Computed values

* RhPt2Zn (space group #166): r2SCAN meta-GGA total magnetic moment per atom 0.3 μ_B/atom